Calculated properties

1. silicon-doped BP (F-43m) with a dopant concentration of 6.7×10²⁰ atoms/cm³ (1.56% of the phosphorus replaced), periodic charge-neutral doping, pristine r2SCAN lattice constants, SOC not included: r2SCAN (remark: the same calculation in HSE06 missed its lab check) optical effective mass of the holes 0.413 m_e, unscreened plasma energy 1.50 eV
2. gaseous Cu(nacnac)(PF3), name: (N,N'-dimethyl-2,4-pentanediiminato)(trifluorophosphine)copper: G0W0@ωB97X-D3(BJ)//ωB97X-D3(BJ) (remark: not checked against measurements) binding energy of occupied level 25 (counted from the highest, with levels of like energy grouped) 18.1 eV, binding energy of occupied level 26 (counted from the highest, with levels of like energy grouped) 18.7 eV, binding energy of occupied level 27 (counted from the highest, with levels of like energy grouped) 19.5 eV, binding energy of occupied level 28 (counted from the highest, with levels of like energy grouped) 21.0 eV, binding energy of occupied level 29 (counted from the highest, with levels of like energy grouped) 21.9 eV, binding energy of occupied level 30 (counted from the highest, with levels of like energy grouped) 22.4 eV
3. HZO (HfZrO4) (Pc, no. 7), defect pair of substitutional tantalum on the hafnium site and substitutional nitrogen on the oxygen site, atomically ordered alloy, global-minimum geometry for each charge state q: r2SCAN (remark: not checked against measurements) transition level above valence band (0/-1) 4.24 eV, pressure coefficient of the transition level's height above the valence band (0/-1) 18 meV/GPa, pressure coefficient of the transition level's depth below the conduction band (0/-1) -5 meV/GPa
4. tungsten disulfide (WS2) (P63/mmc, no. 194), 2H, (0001)[2-1-10] shear, all other stress components relaxed: r²SCAN+rVV10 distance between the W-S neighbours that the load stretches most (at 7.9% shear strain) 2.408 Å, distance between the W-S neighbours that the load stretches most (at 8.8% shear strain) 2.408 Å, distance between the W-S neighbours that the load stretches most (at 10.5% shear strain) 2.407 Å
5. Cu substituting for one Si atom at a depth of 0.7 Å in Si/Ti-terminated TiSi(210), setting with a > c > b: RPBE on rescaled rev-vdW-DF2 geometries (remark: the same calculation in rev-vdW-DF2 missed its lab check on pure metals) substitution energy (Cu taken from solid Cu, Si returned to solid Si) 1.62 eV, segregation energy (from the like site 5.0 Å deep, negative if this site is favored) 0.34 eV
6. cobalt aluminide (CoAl) (Pm-3m, no. 221), biaxial tension, εxx = εyy, σzz = 0, z ⊥ (100): r2SCAN (remark: run without spin, though a magnetic state lies lower at the highest stress) strain normal to the plane (at 0.8% biaxial strain) -0.5 %, strain normal to the plane (at 2% biaxial strain) -1.3 %, strain normal to the plane (at 4% biaxial strain) -2.3 %
7. wurtzite gallium nitride, defect pair of substitutional silicon on the gallium site and substitutional aluminum on the gallium site, charge +1, Cs symmetry, local vibrational mode: the highest of 9 found about its light atoms, mainly a stretch of N-Si: RPBE at r²SCAN's lattice (remark: further local modes may be missing; may lie within the host's longitudinal optical band) harmonic wavenumber 776 cm-1
8. Al(CH3)3 adsorbed on Rh(211) already carrying 7.5 CH3 adsorbates per square nanometre, lateral cell area: 1.07 nm²: rev-vdW-DF2 (remark: an adsorbed state may be short-lived; it may split as it lands) Al-C bond length within the adsorbate 1.97 Å
9. bare Al(111), band of the symmetric C-H stretch of CH3 bonded to C (2 modes per cell) at the reacting site after the step Ru(dmbd)(CO)3 → Ru(dmbd)(CO)2* + CO* (dmbd = 2,3-dimethylbutadiene), 1.1 nm² cell: r²SCAN+rVV10 (remark: not checked against measurements; the product may have lower forms) infrared intensity (per cell, field normal to the surface) 6.8 km/mol
10. titanium diboride (TiB2) (P6/mmm, no. 191), carbon diffusing interstitially, at the energy maximum along the (001) in-plane migration path, 2 B and 3 Ti around C: r2SCAN (remark: rough, from a coarse k-mesh) relaxation volume 9.4 Å³
11. Si dangling bond (backed by two Si and one O) with added OH near the interface of HfO2/SiO2 on Si(001), interface 4 (lower Si(001) face in contact with SiO2), 0.5 Å into the Si: r2SCAN (remark: one site in one model; the site was built around H, so may be tight; a lower structure may be missing; not checked against measurements) passivation reaction energy (negative if exothermic) exchanging atoms with O2 molecules and H2 molecules (Fermi level at mid-gap of Si) -4.81 eV, passivation reaction energy (negative if exothermic) from H2O, releasing 1/2 H2 (Fermi level at mid-gap of Si) -2.32 eV
12. cubic gallium arsenide, defect pair of substitutional tin on the gallium site and substitutional boron on the gallium site, charge +1, Cs symmetry, local vibrational mode: the 3rd highest of 3: r2SCAN share of the mode's kinetic energy (on the defect's B) 0.94, share of the mode's kinetic energy (on an As 2.18 Å from the defect's B) 0.03, angle of the motion from a ⟨111⟩ direction (for the defect's B) 15 degrees
13. rutile tin dioxide, defect pair of substitutional niobium on the tin site and substitutional nitrogen on the oxygen site, charge 0, Cs symmetry, atom: the defect's N, with 1 Nb and 2 Sn as neighbours: r2SCAN on-site force constant (stiffest axis, with all other atoms held) 35.3 eV/Å², on-site force constant (middle axis, with all other atoms held) 16.7 eV/Å², on-site force constant (softest axis, with all other atoms held) 6.41 eV/Å²
14. tetragonal STO, substitutional silver on the titanium site, charge 0, spin 1/2, about C1 symmetry, nucleus: O with 1 Ag at 1.97 Å, 1 Ti at 2.03 Å and 3 Sr at 2.60 to 2.77 Å, 1.97 Å from the atom with the most spin: PBEsol on HSE06 geometries (remark: this charge is never the stable one; some of the distortion may be the host's own) isotropic ¹⁷O hyperfine coupling a -13.5 MHz, axial ¹⁷O hyperfine coupling b (A∥ = a + 2b) -6.65 MHz, quadrupole coupling eQVzz/h of ¹⁷O -8.55 MHz, net spin on the atom (in its Voronoi cell) 0.039 electrons
15. Si substituting for Ta in amorphous Ta50Si20N30, averaged over the different sites: r2SCAN (remark: not checked against measurements; a learned potential made the glass; some hops end in hardly any well; sites were chosen for an easy hop of the host's atom) barrier to hop into a neighbouring Ta vacancy 0.94 eV
16. α-cristobalite SiO2(101) with 4.9 Si-H per nm², one impact of a neutral 25 eV Ar atom, incident along the normal, on a line that passes 0.66 Å from H 0.8 Å above the top and 1.16 Å from Si 0.5 Å below the top, slab at 0 K, depths below the host's highest atom, negative above it: r²SCAN molecular dynamics (remark: the total energy wasn't well conserved; one trajectory, not a mean) gain in potential energy (at 1.2 fs) 0.00 eV, gain in potential energy (at 7.1 fs) 0.13 eV, gain in potential energy (at 13 fs) 0.99 eV, gain in potential energy (at 19 fs) 3.90 eV, gain in potential energy (at 26.1 fs) 5.69 eV, gain in potential energy (at 33.5 fs) 7.90 eV